First-principles data

CsSrLaNi6P6 [P4/nmm] by r²SCAN -> net magnetic moment 0.0 μB/atom
Na3CaAg8 [R3m] by r²SCAN -> net magnetic moment 0.0 μB/atom